{"formula": "Sc5SbSe9", "case": "two-dimensional structure", "xc": "DFT (PBEsol)", "electron effective mass m* [m_e]": 0.60}
{"formula": "Mo4S4Se3Te", "sg": "Pm", "xc": "GFN1-xTB (tight binding)", "remark": "doubtful: it relaxed to a cell whose proportions differ from the given one's by over 8%", "electron effective mass m* [m_e]": 1.00}
{"formula": "HfSnTe4 (hafnium tin telluride)", "sg": "I-4", "case": "-2.4% (001) biaxial strain", "xc": "optB88-vdW", "remark": "doubtful: the gap is so narrow that the bands may be inverted", "electron effective mass m* [m_e]": 0.58}
{"formula": "W4S7Te", "sg": "Cm", "case": "-1.6% [100] uniaxial strain", "xc": "GFN1-xTB (tight binding)", "electron effective mass m* [m_e]": 0.70}
{"formula": "MgCd5S6 (magnesium cadmium sulfide)", "sg": "P31m", "case": "+2% [0001] uniaxial strain", "xc": "r2SCAN meta-GGA", "electron effective mass m* [m_e]": 0.18}
{"formula": "Ca3VO4 (calcium vanadium oxide)", "sg": "Pm-3m", "xc": "DFT (PBEsol)", "remark": "doubtful", "electron effective mass m* [m_e]": 1.59}
{"formula": "SnGe3Si2N8", "sg": "Pm", "case": "+0.8% [010] uniaxial strain", "xc": "DFT (PBEsol)", "electron effective mass m* [m_e]": 0.30}
{"formula": "Hf3ZrO8 (hafnium zirconium oxide)", "sg": "I-42m", "xc": "DFT (PBEsol)", "electron effective mass m* [m_e]": 0.84}
{"formula": "zinc-blende HfC", "sg": "F-43m", "case": "+1.5% uniaxial strain along [001]", "xc": "DFT (PBE)", "remark": "doubtful: the gap is so narrow that the bands may be inverted", "electron effective mass m* [m_e]": 0.45}
{"formula": "norsethite BaMgC2O6", "sg": "R-3m", "case": "+1.5% (10-10) biaxial strain", "xc": "DFT (PBE)", "electron effective mass m* [m_e]": 0.96}
{"formula": "WMoS2Se2", "sg": "P-6m2", "xc": "DFT (PBE)", "electron effective mass m* [m_e]": 0.50}
{"formula": "Ag2CO3", "sg": "C2/m", "xc": "mBJ", "electron effective mass m* [m_e]": 0.63}
{"formula": "Cu4ICl3", "sg": "P-43m", "case": "(111) plane strained biaxially by -3%, remaining dimensions unchanged", "xc": "optB88-vdW", "electron effective mass m* [m_e]": 0.22}
{"formula": "AgP2 (silver phosphide)", "sg": "P2_1/c", "case": "+2% (001) biaxial strain", "xc": "PBEsol+D3", "remark": "doubtful", "electron effective mass m* [m_e]": 0.35}
{"formula": "SnPbO3", "sg": "Amm2", "case": "-3.6% biaxial strain in the (001) plane, other dimensions held", "xc": "AM05", "electron effective mass m* [m_e]": 0.27}
{"formula": "Pb2SSe", "sg": "P3m1", "xc": "GLLB-SC", "electron effective mass m* [m_e]": 0.35}
{"formula": "cubic perovskite SrHfO3", "xc": "DFT (PBEsol)", "electron effective mass m* [m_e]": 0.47}
{"formula": "SrCaTi2O6 (strontium calcium titanium oxide)", "sg": "Cmcm", "xc": "PBEsol+U", "remark": "doubtful", "electron effective mass m* [m_e]": 0.76}
{"formula": "W2Se3S", "sg": "Cm", "case": "+1.5% biaxial strain in the (100) plane", "xc": "PBE+D3(BJ)", "remark": "doubtful", "electron effective mass m* [m_e]": 0.56}
{"formula": "SiS2-type BeCl2", "case": "-1% (100) biaxial strain", "xc": "DFT-LDA", "electron effective mass m* [m_e]": 0.37}
{"formula": "AlIn3O6 (aluminum indium oxide)", "sg": "R3", "case": "-1% (10-10) biaxial strain", "xc": "DFT (PBE)", "electron effective mass m* [m_e]": 0.20}
{"formula": "buetschliite (K2CaC2O6)", "case": "-1.5% (0001) biaxial strain", "xc": "DFT-LDA", "electron effective mass m* [m_e]": 0.90}
{"formula": "Y2Sc2InN5 (yttrium scandium indium nitride)", "sg": "R3m", "xc": "PW91", "electron effective mass m* [m_e]": 0.36}
{"formula": "Pb3HfZr2O9 (lead hafnium zirconium oxide)", "sg": "P4/mmm", "xc": "DFT (PBE)", "remark": "doubtful", "electron effective mass m* [m_e]": 0.28}